First-principles data

Q: What does r2SCAN give for Ag4 Sc5 Sn1 (P4/mmm) (with the lattice vectors of Sc5Ag4Al) (remark: doubtful: the average over energy may be far from the value at the Fermi level itself, and can even change the other way)?
A: The density of electronic states g(E) within roughly 0.2 eV on either side of the Fermi level is 0.772 states/eV per atom.

Task: estimate the PBEsol+SOC result for Pd3 Pt2 (I4/mmm).
Answer: density of electronic states g(E) within roughly 0.2 eV on either side of the Fermi level 1.769 states/eV per atom

Task: estimate the HSE12 result for Ta2Cr (I4/mmm).
Answer: density of electronic states g(E) within roughly 0.2 eV on either side of the Fermi level 0.702 states/eV per atom, ⟨v_F⟩ 4.591 10⁵ m/s, Voigt–Reuss–Hill shear modulus 49.55 GPa, E_Hill 138.1 GPa, C11 412.9 GPa and C12 119.3 GPa

Q: What does LDA give for Mg1 Ni4 Ti1 (F-43m)?
A: The density of electronic states g(E) within roughly 0.2 eV on either side of the Fermi level is 0.671 states/eV per atom.

Q: What does r2SCAN give for Al4 Cu5 Pt1 (P3m1) ((0001) biaxial strain, ε = -3.6%) (remark: doubtful)?
A: The density of electronic states g(E) within roughly 0.2 eV on either side of the Fermi level is 0.293 states/eV per atom.

Task: estimate the MGGAC result for Ag2 Bi3 In1 (Amm2) (+1.5% biaxial strain in (001), no Poisson relaxation).
Answer: density of electronic states g(E) within roughly 0.2 eV on either side of the Fermi level 0.409 states/eV per atom

Task: estimate the PBEsol result for Hf3 Mn2 Pd1 (P4/mmm) ((110) biaxial strain, ε = -1%).
Answer: density of electronic states g(E) within roughly 0.2 eV on either side of the Fermi level 0.545 states/eV per atom, energy relative to the unstrained structure 2.843 meV atom⁻¹ and half-trace of the in-plane stress tensor (compression negative) -2.752 GPa

Q: What does MN15-L give for Ir2Ni3 (I4/mmm)?
A: The density of electronic states g(E) within roughly 0.2 eV on either side of the Fermi level is 1.463 states/eV per atom.

Task: estimate the TM result for Ge2 Ir1 Pt1 Si2 (R-3m) ((0001) biaxial strain, ε = -1.2%).
Answer: density of electronic states g(E) within roughly 0.2 eV on either side of the Fermi level 0.216 states/eV per atom

Task: estimate the PBEsol+SOC result for Pt1 V1 (Pm-3m).
Answer: density of electronic states g(E) within roughly 0.2 eV on either side of the Fermi level 1.697 states/eV per atom, largest atomic spin magnetic moment 1.554 μ_B and maximum absolute site-resolved orbital moment m_orb 0.078 μ_B

Task: estimate the mBEEF result for Cu3 Pt2 (I4/mmm).
Answer: density of electronic states g(E) within roughly 0.2 eV on either side of the Fermi level 0.527 states/eV per atom

Task: estimate the TASK result for Al4 Cr1 Fe5 (P4/mmm) (remark: doubtful).
Answer: density of electronic states g(E) within roughly 0.2 eV on either side of the Fermi level 1.163 states/eV per atom, spin polarization near the Fermi level -56.34 % and largest atomic spin magnetic moment 2.550 μ_B

Q: What does r2SCAN give for Al1 Ni1 Pt1 Ru1 (F-43m)?
A: The density of electronic states g(E) within roughly 0.2 eV on either side of the Fermi level is 1.460 states/eV per atom and the ⟨v_F⟩ is 1.591 10⁵ m/s.

Task: estimate the TPSS result for N2 Nb1 V1 (Pmm2).
Answer: density of electronic states g(E) within roughly 0.2 eV on either side of the Fermi level 0.124 states/eV per atom

Q: What does WC give for Cu3Au-type PtNi3?
A: The density of electronic states g(E) within roughly 0.2 eV on either side of the Fermi level is 1.654 states/eV per atom, the ⟨v_F⟩ is 2.521 10⁵ m/s, the spin polarization near the Fermi level is -59.88 % and the largest atomic spin magnetic moment is 0.670 μ_B.

Q: What does MS-PBEl give for HfN (P63/mmc) (-2.25% uniaxial strain along [0001], other dimensions held)?
A: The density of electronic states g(E) within roughly 0.2 eV on either side of the Fermi level is 0.230 states/eV per atom, the energy relative to the unstrained structure is 11.37 meV atom⁻¹ and the uniaxial normal stress (compression negative) is -13.83 GPa.

Task: estimate the r2SCAN result for U2PdC2 (I4/mmm).
Answer: density of electronic states g(E) within roughly 0.2 eV on either side of the Fermi level 0.974 states/eV per atom, spin polarization near the Fermi level 60.49 % and largest atomic spin magnetic moment 1.370 μ_B

Q: What does HSE06 give for Co2 Ge2 Nb1 (P4/mbm) (remark: doubtful)?
A: The density of electronic states g(E) within roughly 0.2 eV on either side of the Fermi level is 0.391 states/eV per atom.

Task: estimate the optB88-vdW result for Ag1 In4 (R-3m).
Answer: density of electronic states g(E) within roughly 0.2 eV on either side of the Fermi level 0.460 states/eV per atom

Q: What does PBEsol give for Cd5 Sc4 Ti1 (P4/mmm) ((110) biaxial strain, ε = +1%)?
A: The density of electronic states g(E) within roughly 0.2 eV on either side of the Fermi level is 1.100 states/eV per atom, the spin polarization near the Fermi level is -2.65 %, the largest atomic spin magnetic moment is 0.402 μ_B, the energy relative to the unstrained structure is 2.077 meV atom⁻¹ and the half-trace of the in-plane stress tensor (compression negative) is 1.596 GPa.

Q: What does WC give for MgCoGe (P4/nmm)?
A: The density of electronic states g(E) within roughly 0.2 eV on either side of the Fermi level is 0.590 states/eV per atom.

Task: estimate the AM05 result for Li2 P2 Sn1 (P-3m1).
Answer: density of electronic states g(E) within roughly 0.2 eV on either side of the Fermi level 0.144 states/eV per atom

Q: What does TM give for tetragonal MoGe2 (uniaxially strained by +1.6% along [110], zero transverse strain)?
A: The density of electronic states g(E) within roughly 0.2 eV on either side of the Fermi level is 0.202 states/eV per atom, the ⟨v_F⟩ is 4.100 10⁵ m/s, the energy relative to the unstrained structure is 4.054 meV atom⁻¹ and the uniaxial normal stress (compression negative) is 6.092 GPa.

Task: estimate the PBEsol result for Y2Pt3PdAl2 (P3m1).
Answer: density of electronic states g(E) within roughly 0.2 eV on either side of the Fermi level 0.517 states/eV per atom